We ran LAK with a full core hole on r2SCAN geometries on an O atom (of a hydroxyl; neighbours Zn at 2.13 Å (which has 5 O), In at 2.21 Å (5 O), In at 2.49 Å (6 O); H at 0.970 Å; 0.97 Å from the defect) at interstitial H (charge +1; as a hydroxyl; nearest metals Zn at 2.4 Å, Zn at 2.5 Å, In at 2.6 Å, In at 2.8 Å and Ga at 3.3 Å) in amorphous InGaZnO4 cooled from the melt at 3 K/ps (broadened by 1 eV, energy scale aligned to the experimental peak of ZnO) (remark: not checked against measurements; a learned potential made the glass) and found that its O K-edge XAS peak cross-section (1st of 2 peaks) is 1.37 Mb and its σ_abs at O K-edge peak 2 of 2 is 0.77 Mb.
When an O atom (neighbours In at 2.00 Å (which has 4 O), In at 2.04 Å (5 O)) in In-Ga-O in the amorphous phase (In:Ga at. ratio 1:1) (pristine, quenched model 4, 1 eV broadening, energies calibrated against the measured ZnO peak) is calculated with r2SCAN with half a core hole (remark: not checked against measurements; a learned potential made the glass), the O K-edge XAS peak cross-section (1st of 4 peaks) is 0.91 Mb, the σ_abs at O K-edge peak 2 of 4 is 0.77 Mb, the peak absorption cross section σ_peak at the oxygen K edge (3rd peak out of 4) is 0.77 Mb and the absolute height of the 4th of 4 oxygen K-edge XAS peaks is 0.58 Mb.